DFT results

According to r2SCAN, orthorhombic CaNaSb (Pnma, orthorhombic) has a volume of 31.5 Å³/atom.
According to r2SCAN+rVV10, tetragonal CuSe (cupric selenide) (P4/nmm, tetragonal) has a least plasma energy over polarisations of 4.29 eV, a share of sunlight that a flat surface absorbs of 36 %, a plasmonic quality −ε1/ε2 at 633 nm of 3.32 and a reflectance at 633 nm of 79 %.
At the r2SCAN level, tetragonal Sn2PtOsTa2 (I-42d, tetragonal) shows a net magnetic moment of 0.00 μB/atom.
According to r2SCAN+rVV10, tetragonal MnLiKTe2 (I-4m2, tetragonal) has a formation energy of -1.03 eV/atom.
At the r2SCAN level, hexagonal NbYB4 (P6/mmm, hexagonal) shows a resistivity at 300 K of a square wire 8 nm wide in r2SCAN of 21.8 μΩ cm.
According to r2SCAN, Mg3Ir2H3 (P3m1) has a formation energy of -0.29 eV/atom.
At the r2SCAN level, hexagonal Hg2La (P6/mmm, hexagonal) shows a formation energy of -0.58 eV/atom.
According to r2SCAN+D4, PNCl2 (Ibca) has a calculated band gap of 4.36 eV.
At the PBEsol with the coupling to phonons level, TaIrZn (Cmcm) shows a Sommerfeld coefficient γ of 5.65 mJ/(mol K²).
At the r2SCAN+rVV10 level, tetragonal SnGd2O2Cl4 (P4mm, tetragonal) shows a formation energy of -2.60 eV/atom.
At the r2SCAN level, Na23Ba6B30 (P4mm) shows a formation energy of -0.25 eV/atom.
At the r2SCAN level, NaCl-type tin antimonide shows a formation energy of 0.02 eV/atom.